Simulation summary

compound	symmetry	case	method	result
Ga2NbTa2 (100) surface	P4/mbm, #127	3.4 Å thin film	r2SCAN	near-Fermi-level density of states (DOS, window half-width ≈ 0.2 eV) 0.868 states/eV per atom
Hf3Se6Te2V	Pm, #6	2D slab, 1 monolayer	rVV10	ΔEf -0.85 eV per atom
ordered In0.2Ga0.8As0.8Sb0.2 (100) surface	Imm2, #44	6.2 Å thin film	HSE06	average nearest-neighbour interatomic distance 2.503 Å; extent of the slab's atomic coordinates along the surface normal 4.834 Å; minimum distance between any two atoms 2.453 Å
HfN2V2W (110) surface	P4mm, #99	4.3 Å thin film	r2SCAN	surface formation energy 2.08 J/m2